Calculations on Ga substituting for Si (next to 7 Hf, 1 Ni and 1 Si) in Hf3NiSi3 [C2/m] (1 in 18) with HSE06 (remark: doubtful: it includes the strain energy of another functional's geometry) yield a substitutional energy of 0.76 eV.
Calculations on a neutral Sn vacancy (site 2 of 2) in SnGe3 [R3m, no. 160] (32-atom cell, Ge-rich) with r²SCAN+SOC (remark: doubtful: it includes the strain energy of another functional's geometry) yield a formation energy of 2.76 eV.
Calculations on Zr substituting for Ti (8-fold site) in Ti5Si3O [P6_3/mcm, no. 193] (3.33% Zr) with MS-B86bl yield a N(E) within ~0.4 eV of EF of 0.516 states/eV per atom.
Calculations on Zn3MgGe2O8 [R-3m, no. 166] with vdW-DF-C09 yield a hole effective mass mh* harmonically averaged over directions of 1.201 m_0 and a mixing enthalpy with respect to Fd-3m Mg2GeO4 and Fd-3m Zn2GeO4 of -3.943 meV/atom.
With PET-OMat-S (machine-learned potential), we obtain for Ce substituting for Ti in ramsdellite titania (1 in 8) a substitutional energy of -0.11 eV.
With MACE-MPA-0 (machine-learned potential), we obtain for a neutral La vacancy in BiLaO2Te [I4mm, no. 107] (25-atom cell, from the pure elements) (remark: doubtful: the cell, or its vacuum, may be too small for this result) a formation energy of 7.62 eV.
With r2SCAN, we obtain for Nb2Ti2ZrN5(110) [I4mm, no. 107] (4.4 Å film) a surface energy σ of 1.39 J m⁻².
Calculations on Ni substituting for Fe in iron sesquioxide [R-3c, no. 167] (1 in 16) with HSE06 yield a net μ_spin per cell of 60 μ_B and a largest atomic spin magnetic moment of 4.171 μ_B.
With PBEsol, we obtain for Ag substituting for Cu in LaCuO3 [R-3c] (1 in 8) a N(E) within ~0.4 eV of EF of 0.263 states/eV per atom.
With optPBE-vdW, we obtain for Ga substituting for Zn (site 2 of 2) in Zn2HgCdSe4 [P1, no. 1] (1 in 8) (remark: doubtful: it includes the strain energy of another functional's geometry) a substitutional energy of 0.76 eV.
With DD-r²SCANH, we obtain for GaCuBr4 [I-4, no. 82] a computed largest Eg near the Fermi energy of 4.880 eV and a computed occupied-unoccupied gap of 4.880 eV.
With HISS, we obtain for GaHf3N(110) [Cmcm, no. 63] (12.7 Å film) (remark: doubtful: it includes the strain energy of another functional's geometry) a surface energy σ of 2.41 J m⁻².
Calculations on Cu substituting for Au in Sn2AuCo [P-3m1, no. 164] (11.1% Cu) with HSE06 yield a N(E) within ~0.4 eV of EF of 0.404 states/eV per atom.
Calculations on Ag substituting for vanadium in B-vanadia (1 in 8) with PET-OMAD-S (machine-learned potential) yield a substitutional energy of 10.40 eV.
Calculations on Zr substituting for Sc in InPt2ScSr [I-4m2, no. 119] (1 in 5) with PBEsol yield a substitutional energy of 0.48 eV.
Calculations on Nb substituting for Zr in Zr3O [P6322] (1 in 18) with r2SCAN yield a N(E) within ~0.4 eV of EF of 0.627 states/eV per atom.